Computed values

compound; case; method; Mayer bond order of the extra hydrogen–aluminum bond connecting the two reactant fragments; overall charge on the first reactant's atoms by Hirshfeld (stockholder) partitioning [e]
entrance-channel complex of the gas-phase ZrH3Cl + AlH3 → ZrH4 + AlH2Cl exchange reaction; singlet; ωB97X-D3(BJ); 0.63; -0.12